Computed values

Compound & Symmetry & System & Functional & Remark & ⁴³Ca nuclear quadrupole coupling constant [MHz] & net unpaired spin inside the atomic Voronoi polyhedron [electrons] \\
\hline
bixbyite In$_2$O$_3$ & Ia$\bar{3}$ & Ca$_{In}$ center, charge +1, spin 1, on the In site with 6 O at a mean 2.18 Å, about Ci symmetry, nucleus: Ca with 6 O at 2.28 to 2.37 Å, part of the defect, 2.37 Å from the atom with the most spin & r²SCAN on HSE06 geometries & a lower, rearranged state exists & -4.42 & -0.007 \\